First-principles data

crystal & symmetry & case & theory & remark & result \\
\hline
hexagonal AlN & P6_3mc, no. 186 & (10-10) cleavage with Be replacing Al atoms at the fracture plane, wurtzite-type, 1 Be per 4 planar primitive cells (1.62 at./nm²), electrically neutral cell, fracture through the 1.79 Å gap between atomic planes, Al and N in the outermost layer of each face & r²SCAN+rVV10 on r²SCAN geometries & not checked against measurements & change in unrelaxed cleavage energy per Be atom with respect to the pristine crystal -0.93 eV; rigid-block cohesive strength estimated at the separation of maximum traction in r2SCAN 44.1 GPa; relative change in peak traction compared with the pure crystal, estimated at the r2SCAN peak opening -2.7 % \\
cubic Cu & Fm-3m, no. 225 & (111) cleavage with Be replacing Cu atoms at the fracture plane, Be areal density 4.52 nm⁻², i.e. 1 per 4 in-plane primitive cells, uncharged cell, interlayer spacing 2.06 Å at the cut & PBEsol on rescaled r²SCAN geometries & not checked against measurements & change in unrelaxed cleavage energy per Be atom with respect to the pristine crystal 0.17 eV; rigid-block cohesive strength estimated at the separation of maximum traction in r2SCAN 24.3 GPa; relative change in peak traction compared with the pure crystal, estimated at the r2SCAN peak opening 2.7 % \\
hexagonal Ru & P6_3/mmc, no. 194 & (0001) cleavage with Be replacing Ru atoms at the fracture plane, Be areal density 3.95 nm⁻², i.e. 1 per 4 in-plane primitive cells, uncharged cell, interlayer spacing 2.13 Å at the cut & r²SCAN & not checked against measurements & change in unrelaxed cleavage energy per Be atom with respect to the pristine crystal -0.86 eV; maximum traction under rigid separation 36.2 GPa; relative change in peak traction with respect to the pure crystal -8.6 % \\
cubic Si & Fd-3m, no. 227 & (111) cleavage with Be replacing Si atoms at the fracture plane, Be areal density 1.95 nm⁻², i.e. 1 per 4 in-plane primitive cells, uncharged cell, interlayer spacing 2.36 Å at the cut & PBEsol on rescaled r²SCAN geometries & not checked against measurements & change in unrelaxed cleavage energy per Be atom with respect to the pristine crystal -0.91 eV; rigid-block cohesive strength estimated at the separation of maximum traction in r2SCAN 20.0 GPa; relative change in peak traction compared with the pure crystal, estimated at the r2SCAN peak opening -6.4 % \\